| formula | system | theory | remark | result |
|---|---|---|---|---|
| amorphous form of InGaZnO4 | Zn atom (bonded to 4 O at 1.89 to 2.05 Å), non-defective cell, melt-quench realization 3 | LAK on r2SCAN geometries | such values missed their lab check; a learned potential made the glass | QCC C_Q for Zn-67 18.2 MHz |
| clean (-111)-oriented monoclinic ZrO2 surface | surface Zr atom (bonded to 6 O, and to Si of the adsorbate; 0.9 Å below the adsorbate-free surface's top heavy atom) beside reacted Si2H6 (split into SiH3 (on O) and SiH3 (on Zr)), adsorbed at a surface density of 0.75 × 10¹⁴ per cm² | r2SCAN ΔSCF on r2SCAN+rVV10 geometries | its lab check passed, but had no case like this; other products may be lower; less sure for a transition metal in a compound | Zr 3d5/2 chemical shift referenced to the substrate's own Zr 3d5/2 line -0.41 eV; initial-state contribution to the substrate-referenced zirconium 3d5/2 binding-energy shift -0.24 eV; relaxation contribution to the Zr 3d5/2 chemical shift with respect to the substrate peak -0.17 eV |
| γ-MoNi3 | (101) top surface, in-plane current perpendicular to [010], single crystal, fully diffuse surfaces, setting with a < b | r2SCAN + a Boltzmann size-effect model | not checked against measurements; its bulk resistivity comes from a calculation that missed its lab check | resistivity at 295 K for a film thickness of 5 nm 72.6 μΩ-cm; resistivity at 295 K for a film thickness of 10 nm 61.7 μΩ-cm; resistivity at 295 K for a film thickness of 20 nm 56.2 μΩ-cm |
| N2 adsorbed on hydroxylated α-Al2O3(0001), with 15.3 bridging OH per nm² | coverage 0.73 per nm², intact | RPBE-D3//r2SCAN+rVV10 | not checked against measurements | E_ad (negative values indicate attraction to the surface) -0.17 eV |
| a 5-layer stack of WSe2 in AbA BcB AbA BcB CbC stacking | sites lettered from the bottom, anions in capitals | HSE06 on r2SCAN+rVV10 geometries | not checked against measurements | theoretical band gap 1.64 eV |
| an isolated pair of neutral Cu and Cs atoms | lowest electronic state found, spin-unrestricted | scalar-relativistic r2SCAN | the basis may hold a barely bound electron too tightly | ⟨S²⟩ at 0.4 Å 0.00 |
| otherwise clean Si(001)-2×1 with one As atom in the nearest like top site not bonded to the site | reaction H* + H* → H2(g) (recombinative desorption) at neighbouring atoms of two dimers in one row (Si-H and Si-H), 2.36 nm² surface cell | HSE06-D3(BJ)//r2SCAN+rVV10 | not checked against measurements; a bare dimer is flat rather than buckled in some state | reaction energy to the separated products 1.95 eV; reaction energy to the adsorbed products, before desorption 2.10 eV |
| amorphous indium gallium zinc oxide (In:Ga:Zn = 3:1:2 in atomic ratio) with interstitial hydrogen | one H–Zn bond (1.77 Å) and one H–In bond (1.88 Å), first O neighbour of H at 2.40 Å, defect in the -1 charge state | r²SCAN | a learned potential made the glass; this method's wavenumbers just missed their lab check | maximum harmonic vibrational wavenumber of H 1438 cm⁻¹; Q_B(H) -0.45 e |
| overlayer of NO species on the NiSi(010) slab terminated by both Ni and Si atoms (bulk axes b < a < c) | surface cell area 1.16 nm² | rev-vdW-DF2 | not checked against measurements; the surface itself rearranges | coverage-averaged adsorption energy at 8.7/nm², per adsorbate, negative when stable -1.91 eV; coverage-averaged adsorption energy at 10.4/nm², per adsorbate, negative when stable -1.78 eV |
| gas-phase reaction Cu(iPr-amd) → Cu + iPr-amd | iPr-amd: N,N'-diisopropylacetamidinate | ωB97M-V//PBE0-D3(BJ) | not checked against measurements | molar enthalpy of reaction at 298 K 268.5 kJ/mol |
| surface reaction Al(CH3)3(ads) + RhCl(CO)2(ads) → Al(CH3)3Cl(ads) + Rh(CO)2(ads) on Rh(211) | - | r2SCAN+rVV10//rev-vdW-DF2 | this method puts whole depositions too far uphill; a pose with a barely broken bond is lower; the slab's lower magnetic state isn't used | energy of reaction with all species adsorbed separately 0.90 eV |
| gas-phase reaction of Ni(CO)3 with HI giving the oxidative-addition product NiHI(CO)3 | - | ωB97M-V//ωB97X-D3(BJ) | - | transmission coefficient κ (Eckart tunneling, highest TS, 100 °C) 1; transmission coefficient κ (Eckart tunneling, highest TS, 200 °C) 1; transmission coefficient κ (Eckart tunneling, highest TS, 300 °C) 1; transmission coefficient κ (Eckart tunneling, highest TS, 400 °C) 1 |
| gas-phase formation of BBr2NHNH2 and HBr from BBr3 and N2H4 by protonolysis | - | PW6B95-D3(BJ)//ωB97X-D3(BJ) | - | enthalpy change from reactants to products at 298 K -77.3 kJ/mol |
| Ge (Fd-3m) doped with 1.56 at.% substitutional In (6.8×10²⁰ cm⁻³) | neutral dopants on a regular lattice, r2SCAN cell of the dopant-free crystal, SOC off, L valley used for the CBM | LAK on r2SCAN geometries | the same calculation in HSE06 missed its lab check | theoretical doping-induced change in the separation of the host-like conduction and valence band edges -0.085 eV |
| [RuF(OH)4(H2O)]2- in aqueous media | six-coordinate octahedral, total spin 1/2 | B3LYP-D4/C-PCM with 12 explicit outer waters | - | average Ru–F bond length 2.079 Å; mean Ru–O(hydroxido) bond length 2.041 Å; average Ru–O_w bond distance 2.167 Å; number of solute–outer water hydrogen bonds with the solute as donor 5; total number of HBs accepted from the outer solvating waters 10 |
| (3-aminopropyl)triethoxysilane adsorbed on Si(100)-(2×1), with one Cl on each dimer atom | molecular adsorbate, areal density 0.42 nm⁻² | ωB97M-V//r2SCAN+rVV10 | not checked against measurements | E_ad (negative values indicate attraction to the surface) -1.10 eV |